{"formula": "the reaction Cu(acac)2* → Cu(CH3C(O)CHC(CH2)O)(acac)* + H* on Cu(111)", "case": "acac: acetylacetonate", "xc": "RPBE//rev-vdW-DF2", "remark": "the reactant is unbound in this method, so this means little", "barrier height from the adsorbed reactant to the transition state [eV]": 1.53}
{"formula": "cubic In2O3", "case": "O self-interstitial, energetically preferred configuration in each charge state", "xc": "DD-r2SCAN", "remark": "not checked against measurements", "relaxation volume for q = +2, EF at the VBM [Å³]": 10.8, "relaxation volume at charge +2, Fermi level at the bottom of the conduction band [Å³]": 22.2, "minimum dE_f/dε over defect orientations for biaxial tensile strain in the (001) plane, q = +2, EF at the VBM [meV/%]": -203, "(dE_f/dε_∥)_max over orientations, (001) biaxial strain, tension positive, q = +2, EF = E_VBM [meV/%]": -46, "lowest slope of formation energy vs. tensile strain among defect orientations, uniaxial stress along [110], charge +2, Fermi level at the valence band maximum [meV/%]": -82, "upper limit over orientations of the formation energy vs. tensile strain slope, uniaxial stress along [110], charge +2, Fermi energy at the valence band edge [meV/%]": 10}
{"formula": "initially bare a-InGaZnO4 after replacement of 3.4 O/nm² with Br (2 Br per O replaced)", "case": "1.16 nm² surface cell", "xc": "r2SCAN+rVV10", "remark": "a rebuilt layer, which a real surface needn't reach; from a provisional projection; one patch of a glass that a learned potential made", "initial-state average ICOHP of the back bonds to O left unbroken, for surface Zn that gains 1 added Br neighbours [eV]": -1.75, "ICOHP_avg,after of retained Zn–O back bonds for surface Zn coordinated by 1 added Br [eV]": -1.86}
{"formula": "the aqueous cleavage of the B-O bond of B(OH)F-OSi(OH)3 (a cluster model of borosilicate glass) by water (helped by H3PO4)", "case": "3 further explicit waters, etchant at 1 mol/L, associative path", "xc": "r2SCAN-D4/SMD//B3LYP-D4", "remark": "this method missed its lab check", "overall free-energy barrier ΔG‡ (25 °C, largest climb from the reactants or any earlier minimum, even an off-pathway one) [kJ/mol]": 51.7, "log10 k (Eyring, per bond, k in s⁻¹, 25 °C, 1 M etchant)": 3.7}
{"formula": "the second transition state in the aqueous cleavage of the Si-O bond of Si(OSiH3)2(OH)-OSiH3 (a cluster model of SiO2) by F⁻", "case": "3 further explicit waters, etchant at 1 mol/L, associative path; at this point: Si-O breaks", "xc": "ωB97M-V/SMD//B3LYP-D4", "Wiberg bond index of the Si–O bond to the leaving group": 0.19, "IAO atomic charge at the Si centre [e]": 1.95, "IAO partial charge of the leaving oxygen atom [e]": -1.03}
{"formula": "monoclinic Ga2O3", "case": "interstitial Cl diffusion, path: the lowest for long-range travel along one line, charge +1", "xc": "DFT-r2SCAN", "remark": "a rival form or path lies close; not checked against measurements", "ΔVm (> 0 if the migration barrier rises under compression) [Å³]": -2.0, "strain derivative of the migration barrier for biaxial strain in the (001) plane (tensile positive) [meV/%]": 9, "strain coefficient of the migration energy under uniaxial tension along [100] [meV/%]": -69}
{"formula": "amorphous ZrO2 film on amorphous SiO2", "case": "O atom (bonded to 2 Si at 1.63 to 1.64 Å with an angle of 129°; 6.1 Å into the amorphous SiO2 from the interface) in a stack", "xc": "PBEsol ΔSCF on HSE06 geometries", "remark": "atoms' shifts narrowly missed their lab check; one small model of the interface; includes this model's interface dipole", "O 1s chemical shift from the average binding energy in the bulk-like region of the amorphous ZrO2 [eV]": 1.79, "initial-state O 1s CLS (vs. a-ZrO2 interior average) [eV]": 0.09, "final-state contribution to the O 1s core-level shift relative to the mean line inside the amorphous ZrO2 [eV]": 1.70}
{"formula": "gas-phase reaction Cu(acac)2 → Cu(acac)(CH3) + CH3C(O)CHCO", "case": "acac: acetylacetonate", "xc": "ωB97M-V//PBE0-D3(BJ) in PySCF", "remark": "this method missed its lab check on main-group barriers; the saddle lies below the separated products; a bond opens before this saddle, over an unknown barrier", "ΔH‡ at 298 K for one step [kJ/mol]": 232.4}
{"formula": "CH2NH2(ads) → CH2NH(ads) + H(ads) on NiAl(110) with mixed Al/Ni termination", "xc": "rev-vdW-DF2", "remark": "this method missed its lab check", "barrier height from the adsorbed reactant to the transition state [eV]": 1.03}
{"formula": "dissociation of adsorbed HCOOH into adsorbed COOH and H on Ru(0001) with 1.3 preadsorbed ethylbenzene molecules per nm²", "case": "1.59 nm² cell, PhEt: ethylbenzene", "xc": "rev-vdW-DF2", "length of the breaking C-H bond in the transition state [Å]": 1.38, "rigid-slab imaginary frequency at the first-order saddle point, given as a positive number [cm^-1]": 430, "net adsorbate charge at the transition state from Bader analysis [e]": -0.64, "ΔZPE‡ (forward) [eV]": -0.13}
{"formula": "precursor complex for gas-phase formation of Mo(CH3O)(OH)Cl3 by addition of MoOCl3 and CH3OH", "case": "total electron spin 1/2", "xc": "ωB97X-D3(BJ)", "ΔS(298 K, 1 bar) relative to separated reactants [J/(mol K)]": -170.0, "Σq_Hirshfeld (atoms of reactant 1) [e]": -0.23, "net spin population (α − β) on the first reactant moiety": 0.98}
{"formula": "monoclinic β-Ga2O3 (C2/m) with 5.56% of the O atoms replaced by S (3.2×10²¹ cm⁻³)", "case": "periodic array of neutral dopants, site beside 3 Ga (1 of them tetrahedral), at the undoped r2SCAN lattice, no spin-orbit coupling", "xc": "TASK on r2SCAN geometries", "remark": "not checked against measurements", "root-mean-square matrix element for electron scattering by dopants, multiplied by the cell volume, at wavevector transfer 0.87 Å⁻¹ and 1.74 eV from the band edge [eV Å³]": 8}